{"formula": "Sr3Ta2O8", "sg": "R-3m", "xc": "r2SCAN", "mean Bader charge (Sr) [e]": 1.66, "mean Bader charge (Ta) [e]": 2.76, "mean Bader charge (O) [e]": -1.32}
{"formula": "orthorhombic TlLiRb2Te2", "sg": "Ibam, orthorhombic", "xc": "r2SCAN+rVV10", "mean Bader charge (Rb) [e]": 0.77, "mean Bader charge (Li) [e]": 0.88, "mean Bader charge (Tl) [e]": 0.25, "mean Bader charge (Te) [e]": -1.34}
{"formula": "orthorhombic Hg4AsI5", "sg": "Cmce, orthorhombic", "xc": "r2SCAN+rVV10", "mean Bader charge (Hg) [e]": 0.35, "mean Bader charge (As) [e]": 0.08, "mean Bader charge (I) [e]": -0.29}
{"formula": "cubic Al3FeLa", "sg": "Pm-3m, cubic", "xc": "r2SCAN", "mean Bader charge (La) [e]": 1.16, "mean Bader charge (Fe) [e]": -4.14, "mean Bader charge (Al) [e]": 0.99}
{"formula": "orthorhombic In4PtEu", "sg": "Cmcm, orthorhombic", "xc": "r2SCAN", "mean Bader charge (Eu) [e]": 1.28, "mean Bader charge (Pt) [e]": -1.46, "mean Bader charge (In) [e]": 0.04}
{"formula": "TiNiPtIn", "sg": "F-43m", "xc": "r2SCAN", "mean Bader charge (Ti) [e]": 1.51, "mean Bader charge (Ni) [e]": -0.45, "mean Bader charge (Pt) [e]": -1.54, "mean Bader charge (In) [e]": 0.49}
{"formula": "monoclinic VSr2O4", "sg": "P2_1/c, monoclinic", "xc": "r2SCAN+U", "mean Bader charge (Sr) [e]": 1.62, "mean Bader charge (V) [e]": 2.02, "mean Bader charge (O) [e]": -1.31}
{"formula": "tetragonal Rh2NbTi5", "sg": "I4/mmm, tetragonal", "xc": "r2SCAN", "mean Bader charge (Ti) [e]": 0.94, "mean Bader charge (Nb) [e]": -0.71, "mean Bader charge (Rh) [e]": -2.00}
{"formula": "PbZrO3", "sg": "Pba2", "xc": "r2SCAN", "mean Bader charge (Pb) [e]": 1.37, "mean Bader charge (Zr) [e]": 2.66, "mean Bader charge (O) [e]": -1.34}
{"formula": "tetragonal RhNi3Sr2Ge4", "sg": "P-4m2, tetragonal", "xc": "r2SCAN", "mean Bader charge (Sr) [e]": 1.36, "mean Bader charge (Ni) [e]": -0.37, "mean Bader charge (Rh) [e]": -0.68, "mean Bader charge (Ge) [e]": -0.23}
{"formula": "orthorhombic Al5La4Br2", "sg": "Cmmm, orthorhombic", "xc": "r2SCAN", "mean Bader charge (La) [e]": 1.40, "mean Bader charge (Al) [e]": -0.79, "mean Bader charge (Br) [e]": -0.82}
{"formula": "hexagonal GaAgMg", "sg": "P-62m, hexagonal", "xc": "r2SCAN", "mean Bader charge (Mg) [e]": 1.58, "mean Bader charge (Ag) [e]": -1.09, "mean Bader charge (Ga) [e]": -0.49}
{"formula": "tetragonal Al4Ta2La", "sg": "I4/mmm, tetragonal", "xc": "r2SCAN", "mean Bader charge (La) [e]": 1.26, "mean Bader charge (Ta) [e]": -0.11, "mean Bader charge (Al) [e]": -0.26}
{"formula": "tetragonal copper zinc silicon selenide (Cu2ZnSiSe4)", "sg": "I-4, tetragonal", "xc": "r2SCAN", "mean Bader charge (Cu) [e]": 0.42, "mean Bader charge (Zn) [e]": 0.82, "mean Bader charge (Si) [e]": 2.08, "mean Bader charge (Se) [e]": -0.94}
{"formula": "monoclinic TiIn2BaF8", "sg": "P2/m, monoclinic", "xc": "r2SCAN+U", "mean Bader charge (Ba) [e]": 1.75, "mean Bader charge (In) [e]": 0.94, "mean Bader charge (Ti) [e]": 2.57, "mean Bader charge (F) [e]": -0.78}
{"formula": "Ba6RhAu2O", "sg": "P21/c", "xc": "r2SCAN", "mean Bader charge (Ba) [e]": 1.08, "mean Bader charge (Rh) [e]": -1.71, "mean Bader charge (Au) [e]": -1.63, "mean Bader charge (O) [e]": -1.50}
{"formula": "SrPdO3", "sg": "R-3c", "xc": "r2SCAN", "mean Bader charge (Sr) [e]": 1.63, "mean Bader charge (Pd) [e]": 1.46, "mean Bader charge (O) [e]": -1.03}
{"formula": "orthorhombic MnZnGeO4", "sg": "Pnma, orthorhombic", "xc": "r2SCAN+U", "mean Bader charge (Zn) [e]": 1.37, "mean Bader charge (Mn) [e]": 1.57, "mean Bader charge (Ge) [e]": 2.39, "mean Bader charge (O) [e]": -1.33}
{"formula": "monoclinic AlGaS3", "sg": "P2_1/m, monoclinic", "xc": "r2SCAN+rVV10", "mean Bader charge (Ga) [e]": 1.33, "mean Bader charge (Al) [e]": 2.35, "mean Bader charge (S) [e]": -1.23}
{"formula": "tetragonal AgMg3Ba2Ge4", "sg": "P-4m2, tetragonal", "xc": "r2SCAN", "mean Bader charge (Ba) [e]": 1.21, "mean Bader charge (Mg) [e]": 1.48, "mean Bader charge (Ag) [e]": -0.40, "mean Bader charge (Ge) [e]": -1.62}
{"formula": "rhombohedral Al2Pt3Mg2", "sg": "R-3m, rhombohedral", "xc": "r2SCAN", "mean Bader charge (Mg) [e]": 1.59, "mean Bader charge (Pt) [e]": -2.43, "mean Bader charge (Al) [e]": 2.06}
{"formula": "BaSr7Co2Fe6O24", "sg": "Amm2", "xc": "r2SCAN+U", "mean Bader charge (Ba) [e]": 1.57, "mean Bader charge (Sr) [e]": 1.64, "mean Bader charge (Co) [e]": 1.76, "mean Bader charge (Fe) [e]": 1.96, "mean Bader charge (O) [e]": -1.18}
{"formula": "trigonal Zn2LiK3H8", "sg": "P-3m1, trigonal", "xc": "r2SCAN", "mean Bader charge (K) [e]": 0.81, "mean Bader charge (Li) [e]": 0.89, "mean Bader charge (Zn) [e]": 0.62, "mean Bader charge (H) [e]": -0.57}
{"formula": "CaY2O2", "sg": "I4/mmm", "xc": "r2SCAN+rVV10", "mean Bader charge (Ca) [e]": 0.88, "mean Bader charge (Y) [e]": 1.05, "mean Bader charge (O) [e]": -1.49}